MoSn$_3$S$_6$Se$_2$ [P3m1] was studied in r2SCAN+rVV10, where its atomic volume equals 22.7 Å3/atom.